DFT results

r2SCAN+U shifted to the HSE06 gap predicts that Fe2GeO4 (I4_1/a) has a n⊥c (λ = 589 nm) of 2.08 and a refractive index nc at 589 nm of 2.09.
r2SCAN+rVV10 predicts that YBa2CsCl8 (P2/m) has a Ba NQCC (absolute value) of 43.5 MHz, a highest Ba NQR frequency of 23.0 MHz, an yttrium electric field gradient (Vzz) of 6.96 ×10²¹ V/m² and a quadrupole asymmetry parameter for yttrium of 0.46.
r²SCAN predicts that Li8N2Po (I4_1md) has a formation enthalpy of -0.62 eV atom⁻¹.
r²SCAN gives Zn2AuPd (Fm-3m) a Bader volume averaged over Pd sites of 16.9 Å³, a Bader volume averaged over Au sites of 19.6 Å³ and a Bader volume averaged over Zn sites of 11.2 Å³.
r²SCAN predicts that ordered PdGe0.75Si0.25 (Pm) has a mean imaginary part of the interband dielectric function from 800 to 2500 nm of 28.
r2SCAN+rVV10 gives ZrBaAs2 (R3m) a V/N of 26.8 Å³/atom.
r²SCAN predicts that Al3CuNb12 (Pmmm) has a Bader volume averaged over Nb sites of 17.8 Å³, a Bader volume averaged over Cu sites of 16.2 Å³ and a Bader volume averaged over Al sites of 15.3 Å³.
r²SCAN predicts that LiNaK2O2 (Ibam) has a first-neighbor distance r(Li–O) of 2.11 Å, a first-neighbor distance r(Na–O) of 2.31 Å and a first-neighbor distance r(K–O) of 2.65 Å.